Q: What does ωB97X-D3(BJ) give for the transition state of the gas-phase reaction CoCp2 + Si(OH)3(Si(OH)3) → Co(Si(OH)3)Cp + Si(OH)3(cyclo[CHCHCHCHCH]) (doublet path, step 2 of 2; second reactant: a molecular model of an oxygen vacancy, which is an Si-Si bond; surface modeled: silica) (remark: another of the model's groups binds in the highest saddle, which may lie too low)?
A: The cobalt–carbon distance for the bond that the reaction cleaves is 2.16 Å, the Mayer bond order of the Co–C bond broken in the reaction is 0.79, the Si···Si separation for the bond broken by the reaction is 3.29 Å, the Mayer index for the Si–Si bond that undergoes scission is 0.07, the cobalt–silicon distance for the bond that the reaction forms is 2.23 Å and the MBO of the Co–Si bond that forms in the reaction is 0.89.

Task: estimate the ωB97X-D3(BJ) result for the transition state of the gas-phase ligand metathesis of Co(CH₂CHCH₂)(CO)₃ with SiCl₄ yielding CoCl(CO)₃ and SiCl₃CH₂CHCH₂ (step 2 of 2 on the triplet surface).
Answer: cobalt–carbon distance for the bond that the reaction cleaves 2.56 Å, Mayer bond order of the Co–C bond broken in the reaction 0.44, silicon–chlorine distance for the bond that the reaction cleaves 2.32 Å, Mayer bond order of the Si–Cl bond broken in the reaction 0.69, cobalt–chlorine distance for the bond that the reaction forms 2.47 Å and MBO of the Co–Cl bond that forms in the reaction 0.44